First-principles data

a-InGaZnO (In:Ga:Zn = 1:1:4), O atom (bonded to 1 In, 1 Ga and 1 Zn; 3.98 Å from the defect) at an O vacancy (charge 0; the missing O was bonded to 2 In and 2 Zn; nearest metals In at 1.8 Å, In at 2.2 Å, Zn at 2.4 Å, Zn at 3.0 Å and Zn at 3.4 Å) by r2SCAN (remark: such values missed their lab check; a learned potential made the glass; it may ionize in a larger cell) → quadrupole coupling C_Q of ¹⁷O 5.03 MHz, field-gradient asymmetry η 0.58
CC(O)CO(ads) → CCO(ads) + CO(ads) on Mo(111) by rev-vdW-DF2 (remark: not checked against measurements) → reaction energy (each species adsorbed separately) -0.69 eV
Al/Zr-terminated D023 Al3Zr(001) with a flat, clean surface, cut with its top layer 2.16 Å above the next (Al) layer, primitive surface cell by r2SCAN → relaxation of the top interlayer spacing (negative if it contracts) -3.1 %
Fd-3m Ge with [P_Ge] = 1.4×10²¹ cm⁻³ (3.12% of lattice sites), neutral dopants in a periodic supercell, undoped r2SCAN lattice parameters, without SOC, CBM taken at L by TASK on r2SCAN geometries (remark: the same calculation in HSE06 missed its lab check; the Fermi level is uncertain; the sampled k-points may miss some valleys) → Fermi level above the valence band edge 1.287 eV, rise of the absorption edge 0.631 eV
S substituting for Mo at the coincidence interface of tetragonal MoSi2(110) with Ti(0001), Mo site, d = 0.3 Å from interface, 0.71 nm²/solute atom, surface cells 4:9, twist θ = 0.1°, ε(Ti) = 2.8% and 2.5% by r2SCAN (remark: not checked against measurements; an idealized interface, with no sites tried inside the Ti; the solute relaxes over 1 Å off that site) → segregation energy from a substitutional site in bulk MoSi2 (negative if bound) -3.53 eV
S substituting for one Ru atom 0.8 Å beneath the stepped Ru(10-15) surface, S moves off-site on relaxation by rev-vdW-DF2 (remark: this method missed its lab check on pure metals; metastable, as the impurity lies lower away from the site) → substitution energy (S taken from gaseous H2S minus H2, Ru returned to solid Ru) -0.64 eV, segregation energy (from the like site 3.9 Å deep, negative if this site is favored) -2.37 eV
cubic copper (No. 225), under (110)[1-10] shear, all other stress components relaxed by r2SCAN (remark: not checked against measurements) → engineering shear strain at the peak stress 14 %
W(110) with a (2×1) array of threefold-coordinated O adatoms at a coverage of 0.5 ML, reaction SiMe3(NMe2) → C5H14NSi* + H* (by C-H scission, on the surface's metal atoms; SiMe3(NMe2) = (dimethylamino)trimethylsilane), slab cell with a surface area of 1.13 nm² by RPBE//r2SCAN+rVV10 (remark: r2SCAN+rVV10 missed its lab check on barriers; a lower path may exist) → activation barrier (from the adsorbed state) 0.33 eV, transition-state energy (relative to the separated reactants) 0.83 eV
alpha-quartz SiO2 (P3221), S migration by the interstitial mechanism, path: the lowest for long-range travel along one line, charge 0 by r2SCAN (remark: not checked against measurements) → migration barrier 0.93 eV
gas-phase DI channel e⁻ + RhClBr → 2e⁻ + RhCl⁺ + Br by CCSD(T)//ωB97X-D3(BJ) (remark: not checked against measurements) → thermochemical threshold energy at 0 K 11.59 eV
hexagonal silicon carbide (No. 186), 1/3[2-1-10](0001) slip, 4H polytype, slip between the widely spaced planes (shuffle set), 2% biaxial tensile in-plane strain by PBEsol on r2SCAN geometries (remark: not checked against measurements) → unstable stacking fault energy (relaxed only along the normal) 3918 mJ/m²
oxygen vacancy in amorphous In–Ga–Zn–O (In:Ga:Zn = 3:1:1), 168-atom supercell, sample 4 by HSE06 (relaxed in HSE06) + transition-state theory with r2SCAN prefactors (remark: a learned potential made the glass; not checked against measurements) → activation energy of the defect's diffusivity (charge +2, 100 to 400 °C) 1.20 eV, log10 of the diffusivity's Arrhenius prefactor in cm²/s (charge +2, 100 to 400 °C) -1.5
bare Al(111), band of the Al-Cl stretch of Cl bonded to Al (one mode per cell) at the reacting site after the step HfCl4 → HfCl3* + Cl*, 1.1 nm² cell by rev-vdW-DF2 (remark: not checked against measurements; the product may have lower forms) → infrared intensity (per cell, field normal to the surface) 13 km/mol
gas-phase dissociation ZnEt(OtBu) → Zn(OtBu) + C2H5 by ωB97M-V//ωB97X-D3(BJ) (remark: not checked against measurements) → bond dissociation energy at 0 K 2.99 eV
gaseous MnO(OH), name: hydroxooxomanganese by ωB97X-D3(BJ) → zero-point energy 0.363 eV
tetragonal (P42/nmc) phase of ZrO2 doped with Nd on 6.25% of cation sites, with 1.56% of the O sites vacant for charge compensation, zero stress, one Zr30Nd2O63 special quasirandom structure (SQS) by r2SCAN+rVV10 (remark: the cell is held, and may deform if free) → mean Born effective charge of Nd 4.14 e, mean Born effective charge of Zr 5.43 e, mean Born effective charge of O -2.71 e
polar orthorhombic (Pca21) HfO2 with Pb on 3.12% of the cation sites and compensating vacancies on 1.56% of the O sites, all stresses relaxed to zero, one SQS model Hf31PbO63, homogeneous (not domain-wall) switching with polar and spacer layers swapped by HSE06 on r2SCAN+rVV10 geometries (remark: another path to the same state is lower) → theoretical band gap (at the transition state) 4.5 eV
Pca2₁ Hf0.5Zr0.5O2 with 6.25% C on the cation sites, zero stress, one Hf15Zr15C2O64 special quasirandom structure (SQS) by PBEsol (remark: not checked against measurements) → mean optical permittivity 5.15
IrSi (Pnma), stoichiometric crystal by r2SCAN + transition-state theory with r2SCAN vibrations (remark: this method missed its lab check on diffusion in compounds; the perfect crystal would probably distort at 0 K; the crystal distorts easily, so it may depend on the cell; may not be converged with the cell's size; a lower path may exist) → Arrhenius activation energy at 300 °C of the net-transport (not tracer) diffusivity of Si (along b) 3.12 eV, log10 of the net-transport (not tracer) diffusivity of Si in cm²/s at 100 °C (along b) -45.3, log10 of the net-transport (not tracer) diffusivity of Si in cm²/s at 300 °C (along b) -30.6, log10 of the net-transport (not tracer) diffusivity of Si in cm²/s at 400 °C (along b) -26.6, prefactor of the net-transport (not tracer) diffusivity of Si (along b) 0.0006 cm²/s, activation volume of the net-transport (not tracer) diffusivity of Si (along b) 0.99 atomic volumes
loss of neutral SiH3 from Rh(SiH3)(CO)⁻ to form Rh(CO)⁻ in the gas phase by ωB97M-V//ωB97X-D3(BJ) (remark: not checked against measurements) → dissociation energy at 0 K 3.30 eV
hexagonal Zr5CSb3 (No. 193), relaxed using the r2SCAN functional by r2SCAN+SOC + Boltzmann transport with a constant mean free path (remark: not checked against measurements) → transverse orbital magnetoresistance Δρ/ρ (averaged over three axes, with field times mean free path at 100 T nm) 4.0 %, transverse orbital magnetoresistance Δρ/ρ (averaged over three axes, with field times mean free path at 1000 T nm) 98 %, longitudinal orbital magnetoresistance Δρ/ρ (averaged over three axes, with field times mean free path at 100 T nm) 1.9 %, longitudinal orbital magnetoresistance Δρ/ρ (averaged over three axes, with field times mean free path at 1000 T nm) 36 %
Mo(CO)5 + H2O → MoH(OH)(CO)5 (gas phase, oxidative addition) by transition-state theory with Eckart tunneling on ωB97M-V//ωB97X-D3(BJ) (remark: this method missed its lab check on rates; may be far slower at low pressure) → log10 of the rate constant in cm³ molecule⁻¹ s⁻¹ (100 °C, high-pressure limit) -27.1, log10 of the rate constant in cm³ molecule⁻¹ s⁻¹ (200 °C, high-pressure limit) -24.1, log10 of the rate constant in cm³ molecule⁻¹ s⁻¹ (300 °C, high-pressure limit) -22.1, log10 of the rate constant in cm³ molecule⁻¹ s⁻¹ (400 °C, high-pressure limit) -20.6
SiIN(C(CH3)(NCH3))(CH3) adsorbed on the mixed Ni/Si-terminated NiSi(111) surface by rev-vdW-DF2 (remark: this method missed its lab check) → formation energy (against CH4(g), NH3(g), SiH4(g), HI(g) and H2(g)) 1.22 eV
hexagonal close-packed titanium by RPBE + Boltzmann transport with electron-phonon scattering (remark: the lattice has imaginary phonons at 295 K in one or more functionals) → phonon-limited resistivity at 295 K (along a) 45.1 μΩ cm, phonon-limited resistivity at 295 K (along c) 45.5 μΩ cm, phonon-limited resistivity at 295 K (from the conductivity's mean over directions) 45.2 μΩ cm, electron mean free path at 295 K, as ρλ over the phonon-limited resistivity 2.65 nm
clean InN (11-20), reaction Mg(C5H5)2(g) → MgC5H5* + C5H5* (dissociative adsorption; MgC5H5 goes to the N atom and C5H5 to the In atom) at two bonded surface atoms (bare In and bare N), lateral cell area of 1.40 nm² by r2SCAN+rVV10 (remark: not checked against measurements) → reaction energy (from the separated reactants to the product, at the best site found) -1.46 eV
fourth transition state in the aqueous cleavage of the Si-Ge bond of SiH(GeH3)(OH)-GeH3 (a cluster model of SiGe) by HF2⁻, 3 further explicit waters, etchant at 1 mol/L, associative path; at this point: H transfer by B3LYP-D4/C-PCM → Si-Ge distance (bond to the leaving group) 7.194 Å, magnitude of the imaginary frequency 693 cm-1
Al(CH3)(ads) → Al(ads) + CH3(ads) on Rh(111) by optB88-vdW//rev-vdW-DF2 (remark: this method puts whole depositions too far uphill) → reaction energy (each species adsorbed separately) 0.70 eV
sinoite (disilicon dinitride oxide), titanium replacing silicon (Ti_{Si}), charge -1, spin 1/2, about C1 symmetry, nucleus: Si with 1 O at 1.63 Å and 3 N at 1.67 to 1.74 Å, 3.02 Å from the atom with the most spin by DD-PBE0 on HSE06 geometries (remark: the isotropic part lacks core polarization) → isotropic ²⁹Si hyperfine coupling a -12.7 MHz, axial ²⁹Si hyperfine coupling b (A∥ = a + 2b) -1.17 MHz
AlMe2Cl adsorbed on a free monolayer of MoS2, 0.72 intact molecules per nm² by HSE06-D3//r2SCAN+rVV10 (remark: not checked against measurements; counts from the monomer, though the vapour can be largely dimers) → adsorption energy (negative if bound) -0.84 eV
amorphous Ga2O3, Ga atom (bonded to 4 O at 1.84 to 1.90 Å), defect-free, quenched sample 3 by HSE06 on r2SCAN geometries (remark: such values missed their lab check; a learned potential made the glass; the sign means little, as η is near 1) → quadrupole coupling C_Q of ⁷¹Ga 15.7 MHz
the gas-phase ion-pair formation e⁻ + As(iPr)Cl2 → As(iPr)Cl⁺ + Cl⁻ + e⁻ by CCSD(T)//ωB97X-D3(BJ) (remark: not checked against measurements) → thermochemical threshold energy at 0 K 7.76 eV
polar orthorhombic (Pca21) HfO2 with Ca on 3.12% of the cation sites and compensating vacancies on 1.56% of the O sites, (111)-oriented film at -1% epitaxial strain, biaxial, one Hf31CaO63 special quasirandom structure, uniform switching in which polar layers become spacers and vice versa by PBEsol (remark: not checked against measurements) → switching barrier 69.2 meV per formula unit, energy of the reversed state relative to the start, with the dopants left in place 23.0 meV per formula unit, spontaneous polarization (half the charge switched along c) 52.1 μC/cm²